Simulation summary

According to r2SCAN+rVV10, orthorhombic magnesium telluromolybdate [P2₁2₁2] has a density of 4.91 g/cm³ and a cohesive energy of 5.10 eV/atom.
According to r²SCAN, tetragonal U₂Co₂In intermetallic [P4/mbm] has a bulk modulus of 87 GPa.
At the r²SCAN level, orthorhombic Ta₃O₇F [Cmm2] shows a density of 8.39 g/cm³ and a cohesive energy of 7.21 eV/atom.
At the r2SCAN+rVV10 level, RbK5O2Cl2 [Amm2] shows a density of 2.38 g/cm³, an energy above competing phases of 38 meV/atom and a cohesive energy of 2.98 eV/atom.
At the HSE level, elpasolite cesium sodium yttrium fluoride shows a calculated least direct gap of 9.12 eV, a density of 4.31 g/cm³ and an energy above competing phases of -20 meV/atom.
According to GGA-PBE, rhombohedral Li₄BrCl₃ [R-3] has a calculated band gap of 4.9 eV.
According to r2SCAN+rVV10, orthorhombic K₅TlS₃ (potassium thallium sulfide) [Imm2] has a net moment of 0.0 μB per atom.
According to HSE, orthorhombic LiNi₃O₄ (lithium nickel oxide) [Immm] has a band gap by HSE06 of 1.17 eV.
According to r²SCAN, orthorhombic LuScNi₂Sn intermetallic [Pmmn] has a density of 8.48 g/cm³, a cohesive energy of 4.76 eV/atom and a states at Fermi level of 0.60 per eV per atom.
According to r²SCAN, YOs [Pm-3m] has a bulk modulus of 138 GPa.
At the r²SCAN level, tetragonal CrAlSi (chromium aluminum silicide) [P4/mmm] shows a shear modulus of 126 GPa and a Young's modulus of 300 GPa.
At the r2SCAN+rVV10 level, In4SnTeS4 [R3m] shows an energy of formation of -0.6 eV per atom.
According to an optimally tuned hybrid (PBE-based), trigonal NaLiSiF₆ [P312] has a calculated excess of the least direct gap over the band gap, by the optimally tuned hybrid of 0.13 eV, a tuned share of exact exchange at short range of 48.3 % and a spread of the Wannier function that it's tuned on of 0.89 Å².
At the r²SCAN level, orthorhombic ThTi₂N₄ (thorium titanium nitride) [P2₁2₁2₁] shows a volume of 14 Å³ per atom.
According to HSE, Li2Pb2S3 [C2/c] has a calculated least direct gap of 1.56 eV.
According to r2SCAN with spin-orbit coupling in second variation, tetragonal Rb₃Mn₂Br₇ (rubidium manganese bromide) [I4/mmm] has an orbital moment of the most magnetic atom in r2SCAN of 0.008 μB.
At the r²SCAN level, orthorhombic La₂InSi₂ (lanthanum indium silicide) [Pbam] shows a net moment of 0.0 μB per atom.
According to PBEsol+DMFT at 600 K, Ca2MnSbO6 [P-1] (double counting: following, kelvin: 600) has a magnetic ions' share of the states at the poorer edge of that gap of 59 %.
At the r2SCAN+rVV10 level, CuPd2Br2Cl4 [P-1] shows a net moment of 0.0 μB per atom.
At the GGA-PBEsol level, hexagonal ThRu₃Be₂ intermetallic [P6/mmm] shows a volume of 14 Å³ per atom.
According to r²SCAN, hexagonal CaMg₂AlN₃ (calcium magnesium aluminum nitride) [P6₃mc] has a net moment of 0.0 μB per atom.
At the r2SCAN+U level, monoclinic FeOsO₄ (iron osmium oxide) [P2₁/c] shows a density of 8.04 g/cm³ and an energy above competing phases of -17 meV/atom.
According to HSE, Ag2SiP2 [I-42d] has a calculated least direct gap of 0.57 eV.
According to r²SCAN, orthorhombic RaMn₂O₄ (radium manganese oxide) [Cmmm] has a largest atomic moment of 3.12 μB, a magnetisation of 0.00 T and a lead of parallel spins over the best other order of -105 meV per magnetic atom.